Simulation summary

PBE gives the (010) surface of FeAsS (P21/c) (14.0 Å film) (remark: doubtful: it includes the strain energy of another functional's geometry) a surface energy of 1.19 J/m2.

r2SCAN gives PtSeTe(010) (Cm) (3.9 Å slab) (remark: doubtful: it includes the strain energy of another functional's geometry) a surface energy of 0.50 J/m2.